Calculated properties

## Ta2VSe2S4 (space group Cm)
r2SCAN+rVV10 results
mass density: 6.39 g/cc
E_hull (compound itself excluded from the hull): 30 meV per atom
cohesive energy: 5.46 eV atom⁻¹

## Sc₃₀C₄₀O (space group Pm), spin polarization neglected
DFT (r2SCAN) results
mass density: 3.60 g/cc
cohesive energy: 6.63 eV atom⁻¹
electronic DOS g(E_F): 0.148 per eV per atom